Simulation summary

| crystal | case | functional | remark | result |
|---|---|---|---|---|
| clean (100)-oriented TiN surface | inhibitor layer of butanethiol (bound by BuSH → C4H9S* + ½ H2), lateral cell area: 1.78 nm² | RPBE//r²SCAN+rVV10 | r2SCAN+rVV10 missed its lab check on layers' densities and losses; its electronic state is in doubt | saturation uptake per unit area, until sites run out or further molecules gain over 0.7 eV less than the first 4.5 molecules per nm² |
| a-SiO2 with an OH site density of 4.1 sites/nm² | inhibitor layer of butanoic acid (bound by nPrCOOH + OH* → C4H7O2* + H2O), lateral cell area: 1.45 nm² | ωB97M-V//r²SCAN+rVV10 | r2SCAN+rVV10 missed its lab check on layers' densities and losses; one patch of a glass that a learned potential made; the slab has a lower form | saturation uptake per unit area, until sites run out or further molecules gain over 0.7 eV less than the first 4.1 molecules per nm² |
| amorphous HfO2 with 6.7 OH per nm² | inhibitor layer of methoxytrimethylsilane (bound by SiMe3(OMe) + H* → SiC3H9* + CH4O), 1.19 nm² cell | r²SCAN+rVV10 | this method missed its lab check on layers' densities and losses; one patch of a glass that a learned potential made | saturation uptake per unit area, until sites run out or further molecules gain over 0.5 eV less than the first 2.5 molecules per nm² |
| bare Cu(111) | inhibitor layer of butanethiol (bound by BuSH → C4H9S* + ½ H2), 1.48 nm² cell | r²SCAN+rVV10 | this method missed its lab check on layers' densities and losses | saturation uptake per unit area, until sites run out or further molecules gain over 1.1 eV less than the first 6.1 molecules per nm² |